Computed values

Task: estimate the ωB97M-V/SMD//B3LYP-D4 result for the aqueous cleavage of the Si-C bond of Si(OSiH3)2(OH)-CH3 (a cluster model of a low-k organosilicate) by water (3 further explicit waters, in pure water, associative path) (remark: this method missed its lab check).
Answer: gas-phase electronic part of the Gibbs energy barrier at 25 °C 140.6 kJ/mol, continuum solvation part of the Gibbs energy barrier at 25 °C 6.5 kJ/mol, zero-point part of the Gibbs energy barrier at 25 °C 4.5 kJ/mol, thermal enthalpy part of the Gibbs energy barrier at 25 °C -6.4 kJ/mol and entropic (-TΔS) part of the Gibbs energy barrier at 25 °C 60.7 kJ/mol

Q: What does ωB97M-V/SMD//B3LYP-D4 give for the H2O2-induced oxidation in water of the In–N linkage in an In(OH)2(H2O)–NH2 cluster representing InN (explicit solvation by 3 extra waters, 1 molar etchant, oxidation in more than one elementary step) (remark: this method missed its lab check; probably too high, as this functional overestimates saddles with a long O-O bond; the metal has fewer neighbors than in many solids, so may react far more easily than its film; the metal may hold too few waters; ωB97M-V's barriers on metals are below measured ones)?
A: The gas-phase electronic part of the Gibbs energy barrier at 25 °C is 133.3 kJ/mol, the continuum solvation part of the Gibbs energy barrier at 25 °C is 20.0 kJ/mol, the zero-point part of the Gibbs energy barrier at 25 °C is -9.1 kJ/mol, the thermal enthalpy part of the Gibbs energy barrier at 25 °C is 1.3 kJ/mol and the entropic (-TΔS) part of the Gibbs energy barrier at 25 °C is -3.2 kJ/mol.

Task: estimate the ωB97M-V/SMD//B3LYP-D4 result for the aqueous cleavage of the Zn-O bond of Zn(OH)(H2O)2-OZn(OH)(H2O)2 (a cluster model of an oxide of In, Ga, Zn or Sn, such as IGZO or ITO) by HO2⁻ (keeping its O-O bond) (3 additional explicit H₂O, etchant at 1 mol L⁻¹, path starting with binding of the new group at the metal center) (remark: this method missed its lab check; the metal has fewer neighbors than in many solids, so may react far more easily than its film; the metal may hold too few waters; ωB97M-V's barriers on metals are below measured ones; forms with a further bridge, which can be much lower, were left out).
Answer: gas-phase electronic part of the Gibbs energy barrier at 25 °C 65.7 kJ/mol, continuum solvation part of the Gibbs energy barrier at 25 °C -34.1 kJ/mol, zero-point part of the Gibbs energy barrier at 25 °C -7.2 kJ/mol, thermal enthalpy part of the Gibbs energy barrier at 25 °C 0.1 kJ/mol and entropic (-TΔS) part of the Gibbs energy barrier at 25 °C -0.9 kJ/mol

Q: What does ωB97M-V/SMD//B3LYP-D4 give for the aqueous cleavage of the Hf-O bond of Hf(OH)3-OZr(OH)3 (a cluster model of doped or mixed HfO2) by water (hydrolysis in pure H₂O, 3 explicit waters in addition to the reactants) (remark: this method missed its lab check; the metal has fewer neighbors than in many solids, so may react far more easily than its film; the metal may hold too few waters; ωB97M-V's barriers on metals are below measured ones; forms with a further bridge, which can be much lower, were left out)?
A: The gas-phase electronic part of the Gibbs energy barrier at 25 °C is 21.8 kJ/mol, the continuum solvation part of the Gibbs energy barrier at 25 °C is 33.4 kJ/mol, the zero-point part of the Gibbs energy barrier at 25 °C is 1.5 kJ/mol, the thermal enthalpy part of the Gibbs energy barrier at 25 °C is -3.9 kJ/mol and the entropic (-TΔS) part of the Gibbs energy barrier at 25 °C is 7.0 kJ/mol.

Q: What does ωB97M-V/SMD//B3LYP-D4 give for acid attack by aqueous H3O⁺ on the silicon nitride model cluster Si(NH2)2F-NHSiH3 with hydrolysis of its Si–N bond (associative attack at 1 molar etchant, with 4 more water molecules included explicitly) (remark: this method missed its lab check; probably overstates the barrier, as another protonated group would leave first; ωB97M-V's Si-N barriers are far below those from measured etch rates)?
A: The gas-phase electronic part of the Gibbs energy barrier at 25 °C is 48.0 kJ/mol, the continuum solvation part of the Gibbs energy barrier at 25 °C is 6.6 kJ/mol, the zero-point part of the Gibbs energy barrier at 25 °C is -15.8 kJ/mol, the thermal enthalpy part of the Gibbs energy barrier at 25 °C is 2.0 kJ/mol and the entropic (-TΔS) part of the Gibbs energy barrier at 25 °C is -6.4 kJ/mol.

Q: What does ωB97M-V/SMD//B3LYP-D4 give for the aqueous cleavage of the Y-O bond of Y(OH)2(H2O)-OY(OH)2(H2O) (a cluster model of Y2O3) by H3PO4 (3 further explicit waters, etchant at 1 mol/L, a path on which the metal first binds the new group) (remark: this method missed its lab check; the metal has fewer neighbors than in many solids, so may react far more easily than its film; the metal may hold too few waters; ωB97M-V's barriers on metals are below measured ones; forms with a further bridge, which can be much lower, were left out)?
A: The gas-phase electronic part of the Gibbs energy barrier at 25 °C is 46.9 kJ/mol, the continuum solvation part of the Gibbs energy barrier at 25 °C is 6.4 kJ/mol, the zero-point part of the Gibbs energy barrier at 25 °C is -1.9 kJ/mol, the thermal enthalpy part of the Gibbs energy barrier at 25 °C is -2.2 kJ/mol and the entropic (-TΔS) part of the Gibbs energy barrier at 25 °C is 3.8 kJ/mol.

Q: What does ωB97M-V/SMD//B3LYP-D4 give for Si–N bond rupture upon H3PO4 attack on the silicon nitride model compound Si(NH2)(OH)2-NHSiH3 in aqueous media (associative attack at 1 molar etchant, with 3 more water molecules included explicitly) (remark: this method missed its lab check; probably overstates the barrier, as another protonated group would leave first; ωB97M-V's Si-N barriers are far below those from measured etch rates)?
A: The gas-phase electronic part of the Gibbs energy barrier at 25 °C is 72.2 kJ/mol, the continuum solvation part of the Gibbs energy barrier at 25 °C is -41.6 kJ/mol, the zero-point part of the Gibbs energy barrier at 25 °C is -2.7 kJ/mol, the thermal enthalpy part of the Gibbs energy barrier at 25 °C is -5.6 kJ/mol and the entropic (-TΔS) part of the Gibbs energy barrier at 25 °C is 11.9 kJ/mol.

Task: estimate the ωB97M-V/SMD//B3LYP-D4 result for aqueous-phase scission of the germanium–oxygen bond in GeCl(OH)2-OGeH3 (a molecular model for GeO2) by the HF2⁻ ion (associative attack at 1 molar etchant, with 3 more water molecules included explicitly) (remark: this method missed its lab check).
Answer: gas-phase electronic part of the Gibbs energy barrier at 25 °C 71.1 kJ/mol, continuum solvation part of the Gibbs energy barrier at 25 °C -31.5 kJ/mol, zero-point part of the Gibbs energy barrier at 25 °C -4.6 kJ/mol, thermal enthalpy part of the Gibbs energy barrier at 25 °C 2.8 kJ/mol and entropic (-TΔS) part of the Gibbs energy barrier at 25 °C -7.6 kJ/mol

Task: estimate the ωB97M-V/SMD//B3LYP-D4 result for the aqueous cleavage of the Si-N bond of Si(OPO(OH)2)(OH)2-NHSiH3 (a cluster model of nitride in phosphoric acid) by water (3 further explicit waters, in pure water, associative path) (remark: this method missed its lab check; ωB97M-V's Si-N barriers are far below those from measured etch rates).
Answer: gas-phase electronic part of the Gibbs energy barrier at 25 °C 9.0 kJ/mol, continuum solvation part of the Gibbs energy barrier at 25 °C 8.5 kJ/mol, zero-point part of the Gibbs energy barrier at 25 °C 9.4 kJ/mol, thermal enthalpy part of the Gibbs energy barrier at 25 °C -4.3 kJ/mol and entropic (-TΔS) part of the Gibbs energy barrier at 25 °C 10.0 kJ/mol

Q: What does ωB97M-V/SMD//B3LYP-D4 give for the aqueous cleavage of the Si-O bond of Si(OH)3-OH by OH⁻ (associative attack at 1 molar etchant, with 3 more water molecules included explicitly) (remark: this method missed its lab check)?
A: The gas-phase electronic part of the Gibbs energy barrier at 25 °C is 37.6 kJ/mol, the continuum solvation part of the Gibbs energy barrier at 25 °C is 12.8 kJ/mol, the zero-point part of the Gibbs energy barrier at 25 °C is -3.0 kJ/mol, the thermal enthalpy part of the Gibbs energy barrier at 25 °C is -1.5 kJ/mol and the entropic (-TΔS) part of the Gibbs energy barrier at 25 °C is 3.5 kJ/mol.

Task: estimate the ωB97M-V/SMD//B3LYP-D4 result for the reaction of Si(OH)F2–OSi(OH)3 (model compound for SiO2) with HF and the H3O⁺ ion that cleaves the Si–O linkage in water (associative route in 1 M pre-associated etchant with 3 extra explicit solvent waters) (remark: this method missed its lab check).
Answer: gas-phase electronic part of the Gibbs energy barrier at 25 °C -32.6 kJ/mol, continuum solvation part of the Gibbs energy barrier at 25 °C -5.6 kJ/mol, zero-point part of the Gibbs energy barrier at 25 °C 17.7 kJ/mol, thermal enthalpy part of the Gibbs energy barrier at 25 °C -0.8 kJ/mol and entropic (-TΔS) part of the Gibbs energy barrier at 25 °C 57.9 kJ/mol

Task: estimate the ωB97M-V/SMD//B3LYP-D4 result for the aqueous oxidation of the Si-H bond of Si(SiH3)(NH2)(OH)-H (a cluster model of silicon with nitrogen) by H2O2 (3 further explicit waters, etchant at 1 mol/L, multistep oxidation) (remark: this method missed its lab check; probably overstates the barrier, as another protonated group would leave first; probably too high, as this functional overestimates saddles with a long O-O bond).
Answer: gas-phase electronic part of the Gibbs energy barrier at 25 °C 89.2 kJ/mol, continuum solvation part of the Gibbs energy barrier at 25 °C 7.9 kJ/mol, zero-point part of the Gibbs energy barrier at 25 °C -7.8 kJ/mol, thermal enthalpy part of the Gibbs energy barrier at 25 °C -0.5 kJ/mol and entropic (-TΔS) part of the Gibbs energy barrier at 25 °C 1.3 kJ/mol

Task: estimate the ωB97M-V/SMD//B3LYP-D4 result for the aqueous cleavage of the Si-O bond of Si(OSiH3)F2-OSiH3 (a cluster model of SiO2) by HF (1 further explicit water, etchant at 1 mol/L, associative path) (remark: this method missed its lab check).
Answer: gas-phase electronic part of the Gibbs energy barrier at 25 °C 8.7 kJ/mol, continuum solvation part of the Gibbs energy barrier at 25 °C -15.6 kJ/mol, zero-point part of the Gibbs energy barrier at 25 °C 7.6 kJ/mol, thermal enthalpy part of the Gibbs energy barrier at 25 °C -2.4 kJ/mol and entropic (-TΔS) part of the Gibbs energy barrier at 25 °C 51.4 kJ/mol

Task: estimate the ωB97M-V/SMD//B3LYP-D4 result for the aqueous cleavage of the Si-F bond of Si(OH)F2-F by OH⁻ (3 further explicit waters, etchant at 1 mol/L, associative path) (remark: this method missed its lab check).
Answer: gas-phase electronic part of the Gibbs energy barrier at 25 °C 81.1 kJ/mol, continuum solvation part of the Gibbs energy barrier at 25 °C -30.4 kJ/mol, zero-point part of the Gibbs energy barrier at 25 °C -8.7 kJ/mol, thermal enthalpy part of the Gibbs energy barrier at 25 °C -5.9 kJ/mol and entropic (-TΔS) part of the Gibbs energy barrier at 25 °C 13.9 kJ/mol

Q: What does ωB97M-V/SMD//B3LYP-D4 give for the aqueous reaction in which a water molecule, assisted by HF, cleaves the Si-Cl bond of SiCl3-Cl (associative attack at 1 molar etchant, with 3 more water molecules included explicitly) (remark: this method missed its lab check)?
A: The gas-phase electronic part of the Gibbs energy barrier at 25 °C is 42.3 kJ/mol, the continuum solvation part of the Gibbs energy barrier at 25 °C is 20.7 kJ/mol, the zero-point part of the Gibbs energy barrier at 25 °C is -7.6 kJ/mol, the thermal enthalpy part of the Gibbs energy barrier at 25 °C is -1.4 kJ/mol and the entropic (-TΔS) part of the Gibbs energy barrier at 25 °C is 3.5 kJ/mol.

Task: estimate the ωB97M-V/SMD//B3LYP-D4 result for the hydrolysis of the B–F bond in [B(OH)F2–F]⁻ by H2O in aqueous solution (3 further explicit waters, in pure water, dissociative path) (remark: this method missed its lab check; rough, as its top isn't a saddle).
Answer: gas-phase electronic part of the Gibbs energy barrier at 25 °C 7.2 kJ/mol, continuum solvation part of the Gibbs energy barrier at 25 °C 49.9 kJ/mol, zero-point part of the Gibbs energy barrier at 25 °C -1.0 kJ/mol, thermal enthalpy part of the Gibbs energy barrier at 25 °C 4.0 kJ/mol and entropic (-TΔS) part of the Gibbs energy barrier at 25 °C 31.0 kJ/mol